Task: estimate the HSE06-D3(BJ)//r²SCAN+rVV10 result for the reaction O-AlEt2* + N2O → O-AlEt(OEt)* + N2 (oxidant's insertion; following O-H* + AlEt3 → O-AlEt2* + C2H6; the grafted Al is bonded to one O and one OH of the surface) on α-cristobalite SiO2(101) slab with 4.9 single Si–OH groups per square nanometer of surface (simulation cell of area 1.63 nm²) (remark: not checked against measurements).
Answer: activation energy from the adsorbed state 1.81 eV, TS energy relative to isolated reactants 1.56 eV, activation barrier for the reverse reaction, starting from the adsorbed products 5.62 eV and overall barrier height including desorption, max(Ej − Ei) over all states i and later states j 1.81 eV

Q: What does r²SCAN ΔSCF on r²SCAN+rVV10 geometries give for a B atom (in B2H5; bonded to 3 H and B, and to 3 W of the surface) of the adsorbed product of the step B2H6 → H* + B2H5* (B2H6 dissociates at its B-H bond) on bare W(110) (coverage 0.88 per nm²) (remark: its lab check passed, but had no case like this; the product may have lower forms)?
A: The B 1s core-level binding energy relative to EF (calibrated against one experimental peak) is 189.63 eV.

Task: estimate the DFT-r2SCAN result for an O atom (bonded to 3 Ga; 3.66 Å from the defect) at interstitial H (charge +1; as a hydroxyl; nearest metals Ga at 2.5 Å, Ga at 2.6 Å, Ga at 3.1 Å, Ga at 3.4 Å and Ga at 3.5 Å) in amorphous Ga-Zn oxide (Ga:Zn = 5:1) (remark: not checked against measurements; a learned potential made the glass; without the cell's charged background, about 0.2 eV higher per unit of positive charge; with the core hole its sign may differ).
Answer: initial-state contribution to the O 1s binding energy shift from the average over O atoms in the defect-free film -0.23 eV and initial-state oxygen 1s core-electron binding energy minus that of the same atom without the defect 0.33 eV

Q: What does DFT-HSE06 give for interstitial Cl atom in the vicinity of the a-Al2O3/a-InGaZnO4 interface (0.9 Å from interface 1 in the amorphous InGaZnO4 layer, with 1 Ga and 1 Zn nearest neighbors at charge +1 versus 1 Ga and 1 Zn at charge -1) (remark: one site in one model; the defect moves or rebonds away from this site)?
A: The net spin moment, q = +1 is 0.00 μB, the minimum bond length at the Cl atom (Cl–Ga bond), charge state +1 is 2.186 Å and the Q(Cl) from IAO analysis, charge state +1 is -0.22 e.

Q: What does r²SCAN-D4/SMD//B3LYP-D4 give for the H3PO4-aided attack of water that breaks the Ge–Ge bond of the Ge cluster model Ge(GeH3)3-GeH3 in the aqueous phase (reactants plus 3 explicit H2O, etchant conc. 1 M, direct non-adduct route) (remark: this method missed its lab check; a structure keeps a stray imaginary mode)?
A: The free energy of the product complex with respect to the isolated reactants at 25 °C is 62.2 kJ/mol.

Task: estimate the rev-vdW-DF2 result for B absorbed interstitially below the ferromagnetic Ni(111) surface (2.1 B nm⁻², minimum-energy subsurface site no deeper than 2.15 Å).
Answer: maximum displacement of the host atoms 0.31 Å and lattice distortion energy of the host 0.83 eV

Q: What does optB88-vdW//rev-vdW-DF2 give for CHOH adsorbed on Ru(10-15) precovered with 1.8 (EtCp) per nm² (1.69 nm² cell) (remark: the same calculation in rev-vdW-DF2 missed its lab check on clean surfaces; the clean surface's cell may differ in width)?
A: The shift in adsorption energy vs. the clean surface (positive if weaker) is -0.09 eV.

Task: estimate the transition-state theory on PBEsol with r²SCAN+rVV10's prefactor result for a single Bi adatom on the Mo(211) surface (remark: the same calculation in r2SCAN+rVV10 missed its lab check on barriers).
Answer: hop frequency per pathway in the second easiest direction at 25 °C 7.7e-14 s⁻¹, hop frequency per pathway in the second easiest direction at 100 °C 9.2e-09 s⁻¹, hop frequency per pathway in the second easiest direction at 250 °C 0.0055 s⁻¹ and hop frequency per pathway in the second easiest direction at 400 °C 8.9 s⁻¹

Q: What does DFT-HSE06 give for a Si dangling bond (backed by two Si and one Ge) with N in place of the Si near the interface of HfO2/SiO2 on Si0.5Ge0.5(001) strained to Si (0.6 Å beneath interface 1 in Si0.5Ge0.5, upper (001) Si0.5Ge0.5–SiO2 interface) (remark: one site in one model; this method missed its lab check)?
A: The A_iso(73Ge) of the atom with the highest spin population, q = -1 is -258.3 MHz.

Q: What does DFT-r2SCAN give for a near-interface S_C defect in SiO2/4H-SiC(11-20) (2.2 Å into the 4H-SiC from interface 1) (remark: one site in one model; one charge is only metastable; the same calculation in HSE06 missed its lab check)?
A: The Et − Ev (0/-1), 4H-SiC is 3.03 eV.

Q: What does r²SCAN+rVV10 give for a single Co adatom on the Pt(100) surface?
A: The minimum adatom–Pt distance at the TS of the lowest-barrier hop is 2.35 Å, the adatom height at the transition state of the easiest hop, relative to the clean surface's outermost atom is 1.84 Å, the net atomic charge from Bader analysis at the saddle of the easiest hop is 0.60 e and the absolute value of the Hirshfeld-projected spin moment on the adatom, easiest-hop TS is 2.42 μB.

Q: What does harmonic transition-state theory on optB88-vdW//rev-vdW-DF2 give for the elementary step Al(CH3)3Cl* → Al(CH3)3* + Cl* on the Al/Cu-terminated θ-CuAl2(101) surface (remark: the same calculation in rev-vdW-DF2 missed its lab check on barriers; only an estimate, as no saddle converged)?
A: The log10 of the forward rate constant in s⁻¹ at 200 °C is 11.9, the log10 of the forward rate constant in s⁻¹ at 300 °C is 12.1, the log10 of the forward rate constant in s⁻¹ at 400 °C is 12.3 and the log10(k_rev/s⁻¹) at 300 °C, per site at unit coverages is 10.6.